First-principles data

crystal	system	theory	remark	result
the reaction Co(Me-amd)2* → Co(CH3NC(CH3)NCH2)(Me-amd)* + H* on Co/Si-terminated CoSi(100) precovered with 6.4 Cl per nm²	1.56 nm² cell, Me-amd: N,N'-dimethylacetamidinate	harmonic transition-state theory on rev-vdW-DF2	this method missed its lab check on clean surfaces' barriers; may be too fast, as any rise to the separated fragments isn't counted	log10 of the forward rate constant in s⁻¹ at 200 °C 2.4; log10 of the forward rate constant in s⁻¹ at 300 °C 4.3; log10 of the forward rate constant in s⁻¹ at 400 °C 5.7; log10 of the reactive sticking coefficient at 300 °C, neglecting site blocking by the layer -0.3
reaction Rh(EtCp)(cod)* → Rh(cyclo[C(CHCH3)CHCHCHCH])(cod)* + H* on Rh(111) precovered with 1.3 (EtCp) per nm²	1.57 nm² cell, cod: 1,5-cyclooctadiene	harmonic transition-state theory on rev-vdW-DF2	this method missed its lab check on clean surfaces' barriers; may be too fast, as any rise to the separated fragments isn't counted	log10 of the forward rate constant in s⁻¹ at 200 °C 10.0; log10 of the forward rate constant in s⁻¹ at 300 °C 10.5; log10 of the forward rate constant in s⁻¹ at 400 °C 10.9
the reaction CH3OH* + O* → CH3O* + OH* on Ru(10-11)	-	harmonic transition-state theory on r2SCAN+rVV10//rev-vdW-DF2	the same calculation in rev-vdW-DF2 missed its lab check on barriers	log10 of the forward rate constant in s⁻¹ at 200 °C, per site at unit coverages 10.6; log10 of the forward rate constant in s⁻¹ at 300 °C, per site at unit coverages 10.8; log10 of the forward rate constant in s⁻¹ at 400 °C, per site at unit coverages 11.0; base-10 logarithm of the per-site reverse rate constant in s⁻¹ at 300 °C and unit coverages 7.1
CH$_2$N* → CH$_2$* + N* step on the Si-terminated RhSi(011) slab (MnP prototype, axes b < a < c)	-	harmonic transition-state theory on r2SCAN+rVV10//rev-vdW-DF2	the same calculation in rev-vdW-DF2 missed its lab check on barriers	log10 of the forward rate constant in s⁻¹ at 200 °C -9.5; log10 of the forward rate constant in s⁻¹ at 300 °C -5.8; log10 of the forward rate constant in s⁻¹ at 400 °C -3.2; base-10 logarithm of the per-site reverse rate constant in s⁻¹ at 300 °C and unit coverages 3.0
N(CH$_3$)$_2$* + O* → CH$_3$NCH$_2$* + OH* step on the (110) surface of W	-	harmonic transition-state theory on RPBE//rev-vdW-DF2	-	log10 of the forward rate constant in s⁻¹ at 200 °C, per site at unit coverages -1.3; log10 of the forward rate constant in s⁻¹ at 300 °C, per site at unit coverages 1.1; log10 of the forward rate constant in s⁻¹ at 400 °C, per site at unit coverages 2.8; base-10 logarithm of the per-site reverse rate constant in s⁻¹ at 300 °C and unit coverages 4.7
reaction Mo(N(CH3)2)4* → Mo(CH3NCH2)(N(CH3)2)3* + H* on Mo/N-terminated β-Mo2N(001)	-	harmonic transition-state theory on RPBE//rev-vdW-DF2	-	log10 of the forward rate constant in s⁻¹ at 200 °C 6.1; log10 of the forward rate constant in s⁻¹ at 300 °C 7.3; log10 of the forward rate constant in s⁻¹ at 400 °C 8.1; base-10 logarithm of the per-site reverse rate constant in s⁻¹ at 300 °C and unit coverages 3.6; log10 of the probability of reaction per surface impingement from the gas at 300 °C -11.8
MoCl$_5$* → MoCl$_4$* + Cl* on Mo(110) precovered with 10.7 Si/nm²	supercell area of 1.12 nm²	harmonic transition-state theory on optB88-vdW//rev-vdW-DF2	the same calculation in rev-vdW-DF2 missed its lab check on clean surfaces' barriers; an adsorbed state may be short-lived; it may split as it lands; no saddle, as the path falls straight to the products; may be too fast, as any rise to the separated fragments isn't counted	log10 of the forward rate constant in s⁻¹ at 200 °C 11.5; log10 of the forward rate constant in s⁻¹ at 300 °C 11.6; log10 of the forward rate constant in s⁻¹ at 400 °C 11.6
reaction Ti(N(CH3)2)3(Cp)* → Ti(N(CH3)2)2(Cp)* + N(CH3)2* on Al-terminated γ-TiAl(110)	-	harmonic transition-state theory on rev-vdW-DF2	this method missed its lab check on barriers	log10 of the forward rate constant in s⁻¹ at 200 °C 3.8; log10 of the forward rate constant in s⁻¹ at 300 °C 5.1; log10 of the forward rate constant in s⁻¹ at 400 °C 6.0; base-10 logarithm of the per-site reverse rate constant in s⁻¹ at 300 °C and unit coverages -7.3; log10 of the probability of reaction per surface impingement from the gas at 300 °C -6.7
the reaction HCN* → CN* + H* on Ir(111)	-	harmonic transition-state theory on RPBE//rev-vdW-DF2	-	log10 of the forward rate constant in s⁻¹ at 200 °C 3.9; log10 of the forward rate constant in s⁻¹ at 300 °C 5.6; log10 of the forward rate constant in s⁻¹ at 400 °C 6.8; base-10 logarithm of the per-site reverse rate constant in s⁻¹ at 300 °C and unit coverages 3.8; log10 of the probability of reaction per surface impingement from the gas at 300 °C -5.9
HI* → H* + I* on Co(0001)	-	harmonic transition-state theory on rev-vdW-DF2	this method missed its lab check on barriers; no saddle was found on the path	log10 of the forward rate constant in s⁻¹ at 200 °C 12.9; log10 of the forward rate constant in s⁻¹ at 300 °C 13.1; log10 of the forward rate constant in s⁻¹ at 400 °C 13.1; base-10 logarithm of the per-site reverse rate constant in s⁻¹ at 300 °C and unit coverages -4.2; log10 of the probability of reaction per surface impingement from the gas at 300 °C 0.0
Ni(CO)* → Ni* + CO* on the Ni/Si-terminated NiSi(111) surface	-	harmonic transition-state theory on rev-vdW-DF2	this method missed its lab check on barriers	log10 of the forward rate constant in s⁻¹ at 200 °C -1.3; log10 of the forward rate constant in s⁻¹ at 300 °C 1.2; log10 of the forward rate constant in s⁻¹ at 400 °C 2.9; base-10 logarithm of the per-site reverse rate constant in s⁻¹ at 300 °C and unit coverages 8.9
reaction cyclo[CCHCHCHCH]* → CHCHCHCHC* on Si-terminated tetragonal MoSi2(112)	-	harmonic transition-state theory on RPBE//rev-vdW-DF2	the barrier may be too low, as DFT didn't follow the whole path	log10 of the forward rate constant in s⁻¹ at 200 °C 4.5; log10 of the forward rate constant in s⁻¹ at 300 °C 6.0; log10 of the forward rate constant in s⁻¹ at 400 °C 7.0
dissociation of cyclo[CCHCH$_2$CHCHCHCHCH]* into cyclo[CCCH$_2$CHCHCHCHCH]* and H* on the Si-terminated IrSi(011) surface (axes b < a < c)	-	harmonic transition-state theory on RPBE//rev-vdW-DF2	-	log10 of the forward rate constant in s⁻¹ at 200 °C 11.2; log10 of the forward rate constant in s⁻¹ at 300 °C 11.8; log10 of the forward rate constant in s⁻¹ at 400 °C 12.3; base-10 logarithm of the per-site reverse rate constant in s⁻¹ at 300 °C and unit coverages 8.7
the reaction Cu(acac)* → Cu(CH3C(O)CHC(CH2)O)* + H* on Cu(111)	acac: acetylacetonate	harmonic transition-state theory on optB88-vdW//rev-vdW-DF2	the same calculation in rev-vdW-DF2 missed its lab check on barriers	log10 of the forward rate constant in s⁻¹ at 200 °C -0.7; log10 of the forward rate constant in s⁻¹ at 300 °C 1.5; log10 of the forward rate constant in s⁻¹ at 400 °C 3.1; base-10 logarithm of the per-site reverse rate constant in s⁻¹ at 300 °C and unit coverages 7.4
dissociation of adsorbed Al(CH$_3$)$_2$BrCl into Al(CH$_3$)$_2$Br* and Cl* on Al-terminated Al$_3$Ta(110)	-	harmonic transition-state theory on optB88-vdW//rev-vdW-DF2	the same calculation in rev-vdW-DF2 missed its lab check on barriers; an earlier saddle may be higher	log10 of the forward rate constant in s⁻¹ at 200 °C 6.6; log10 of the forward rate constant in s⁻¹ at 300 °C 7.7; log10 of the forward rate constant in s⁻¹ at 400 °C 8.4; base-10 logarithm of the per-site reverse rate constant in s⁻¹ at 300 °C and unit coverages 7.5
surface decomposition of CHOH* to HCO* + H* on the Al termination of θ-CuAl$_2$(001)	-	harmonic transition-state theory on rev-vdW-DF2	this method missed its lab check on barriers	log10 of the forward rate constant in s⁻¹ at 200 °C 6.7; log10 of the forward rate constant in s⁻¹ at 300 °C 7.8; log10 of the forward rate constant in s⁻¹ at 400 °C 8.6; base-10 logarithm of the per-site reverse rate constant in s⁻¹ at 300 °C and unit coverages 2.6
the reaction HCN* → CN* + H* on Si-terminated NiSi2(111)	-	harmonic transition-state theory on rev-vdW-DF2	this method missed its lab check on barriers	log10 of the forward rate constant in s⁻¹ at 200 °C 6.5; log10 of the forward rate constant in s⁻¹ at 300 °C 7.8; log10 of the forward rate constant in s⁻¹ at 400 °C 8.7; base-10 logarithm of the per-site reverse rate constant in s⁻¹ at 300 °C and unit coverages 4.9; log10 of the probability of reaction per surface impingement from the gas at 300 °C -2.1
dissociation of adsorbed Al(C$_2$H$_5$)$_2$Cl into Al(C$_2$H$_5$)$_2$* and Cl* on Al-terminated RuAl(100)	-	harmonic transition-state theory on optB88-vdW//rev-vdW-DF2	the same calculation in rev-vdW-DF2 missed its lab check on barriers; the saddle has no imaginary mode on a rigid slab	log10 of the forward rate constant in s⁻¹ at 200 °C 7.9; log10 of the forward rate constant in s⁻¹ at 300 °C 8.8; log10 of the forward rate constant in s⁻¹ at 400 °C 9.5; base-10 logarithm of the per-site reverse rate constant in s⁻¹ at 300 °C and unit coverages 12.3; log10 of the probability of reaction per surface impingement from the gas at 300 °C 0.0
dissociation of adsorbed MoO$_2$ into MoO* and O* on Si-terminated Mo$_3$Si(110)	-	harmonic transition-state theory on r2SCAN+rVV10//rev-vdW-DF2	the same calculation in rev-vdW-DF2 missed its lab check on barriers	log10 of the forward rate constant in s⁻¹ at 200 °C -0.5; log10 of the forward rate constant in s⁻¹ at 300 °C 1.8; log10 of the forward rate constant in s⁻¹ at 400 °C 3.5; base-10 logarithm of the per-site reverse rate constant in s⁻¹ at 300 °C and unit coverages 9.6
TaNF$_4$* dissociation into TaF$_4$* and N* on the N-terminated ε-TaN(10$\bar{1}$1) surface	-	harmonic transition-state theory on rev-vdW-DF2	this method missed its lab check on barriers; the saddle has no imaginary mode on a rigid slab; the barrier may be too low, as DFT didn't follow the whole path	log10 of the forward rate constant in s⁻¹ at 200 °C -1.5; log10 of the forward rate constant in s⁻¹ at 300 °C 1.0; log10 of the forward rate constant in s⁻¹ at 400 °C 2.8; base-10 logarithm of the per-site reverse rate constant in s⁻¹ at 300 °C and unit coverages 4.9
splitting of surface-bound HF into adsorbed fluorine and hydrogen atoms on Al/Ni-terminated NiAl(110)	-	harmonic transition-state theory on RPBE//rev-vdW-DF2	-	log10 of the forward rate constant in s⁻¹ at 200 °C 10.5; log10 of the forward rate constant in s⁻¹ at 300 °C 10.7; log10 of the forward rate constant in s⁻¹ at 400 °C 10.9; base-10 logarithm of the per-site reverse rate constant in s⁻¹ at 300 °C and unit coverages 3.0; log10 of the probability of reaction per surface impingement from the gas at 300 °C -3.2
reaction Co(acac)3* → Co(CH3C(O)CHC(CH2)O)(acac)2* + H* on Al/Co-terminated CoAl(110)	acac: acetylacetonate	harmonic transition-state theory on rev-vdW-DF2	this method missed its lab check on barriers	log10 of the forward rate constant in s⁻¹ at 200 °C 11.9; log10 of the forward rate constant in s⁻¹ at 300 °C 12.0; log10 of the forward rate constant in s⁻¹ at 400 °C 12.1; log10 of the probability of reaction per surface impingement from the gas at 300 °C 0.0
dissociation of adsorbed CCHC into CCC* and H* on Al-terminated Al$_3$Ti(110)	-	harmonic transition-state theory on optB88-vdW//rev-vdW-DF2	the same calculation in rev-vdW-DF2 missed its lab check on barriers	log10 of the forward rate constant in s⁻¹ at 200 °C -0.9; log10 of the forward rate constant in s⁻¹ at 300 °C 1.5; log10 of the forward rate constant in s⁻¹ at 400 °C 3.3; base-10 logarithm of the per-site reverse rate constant in s⁻¹ at 300 °C and unit coverages -0.1
reaction Rh(acac)2* → Rh(CH3C(O)CC(CH3)O)(acac)* + H* on Al/Rh-terminated RhAl(110)	acac: acetylacetonate	harmonic transition-state theory on optB88-vdW//rev-vdW-DF2	the same calculation in rev-vdW-DF2 missed its lab check on barriers; the barrier may be far too high, as the path may not begin at the reactant's lowest pose	log10 of the forward rate constant in s⁻¹ at 200 °C 6.4; log10 of the forward rate constant in s⁻¹ at 300 °C 7.9; log10 of the forward rate constant in s⁻¹ at 400 °C 8.9; base-10 logarithm of the per-site reverse rate constant in s⁻¹ at 300 °C and unit coverages 2.1